Computed values

electron-induced cleavage of a free BCl2(NH2) molecule into neutral BCl2, the NH2⁺ fragment ion and 2 outgoing electrons by r2SCAN-D4//ωB97X-D3(BJ) (remark: not checked against measurements) → thermochemical onset at 0 K 16.53 eV
the gas-phase dissociative electron attachment e⁻ + isoprene → CH3CCH2⁻ + C2H3, parent molecule: 2-methyl-1,3-butadiene by ωB97M-V//ωB97X-D3(BJ) (remark: not checked against measurements) → thermochemical onset at 0 K 4.13 eV
gas-phase electron–SbF5 collision process yielding the SbF4⁺ fragment ion, a neutral F atom and 2 free electrons by r2SCAN-D4//ωB97X-D3(BJ) (remark: not checked against measurements) → thermochemical onset at 0 K 14.18 eV
gas-phase dissociative ionization e⁻ + SbH2(iPr) → SbH(iPr) + H⁺ + 2 e⁻ by PBE0-D3(BJ)//ωB97X-D3(BJ) (remark: not checked against measurements) → thermochemical onset at 0 K 16.35 eV
the gas-phase dissociative ionization e⁻ + MoCpCl(CO) → MoCl(CO)⁺ + Cp + 2 e⁻ by PBE0-D3(BJ)//ωB97X-D3(BJ) (remark: not checked against measurements) → thermochemical onset at 0 K 11.80 eV
dissociation of an isolated GeCl2(NH2)2 molecule into GeCl(NH2)2 and Cl⁻ upon capture of a free electron by ωB97M-V//ωB97X-D3(BJ) (remark: not checked against measurements) → thermochemical onset at 0 K 0.53 eV
gas-phase dissociative electron attachment e⁻ + GeH3(iBu) → GeH2(iBu) + H⁻ by r2SCAN-D4//ωB97X-D3(BJ) (remark: not checked against measurements) → thermochemical onset at 0 K 2.77 eV
gas-phase dissociative ionization e⁻ + Hf(NMe2)3(OiPr) → Hf(NMe2)2(OiPr)⁺ + NMe2 + 2 e⁻ by ωB97M-V//ωB97X-D3(BJ) (remark: not checked against measurements) → thermochemical onset at 0 K 9.48 eV
the gas-phase dissociative electron attachment e⁻ + Hdmpd → (CH3)2CCHC(CH2)2 + H⁻, parent molecule: 2,4-dimethyl-1,3-pentadiene by B2GP-PLYP-D3(BJ)//ωB97X-D3(BJ) (remark: not checked against measurements) → thermochemical onset at 0 K 3.22 eV
dissociative attachment of a free electron to TaH2F3 (gas phase, products TaH2F2⁻ and F) by PBE0-D3(BJ)//ωB97X-D3(BJ) (remark: not checked against measurements; a ground state's spin is unsure) → thermochemical onset at 0 K 5.08 eV
the gas-phase dissociative electron attachment e⁻ + CH3CF3 → CH3CF2 + F⁻, parent molecule: 1,1,1-trifluoroethane by CCSD(T)//ωB97X-D3(BJ) (remark: not checked against measurements) → thermochemical onset at 0 K 2.10 eV
gas-phase dissociative electron attachment e⁻ + TiCp(OMe)3 → Ti(OMe)3 + Cp⁻ by B2GP-PLYP-D3(BJ)//ωB97X-D3(BJ) (remark: not checked against measurements) → thermochemical onset at 0 K 1.36 eV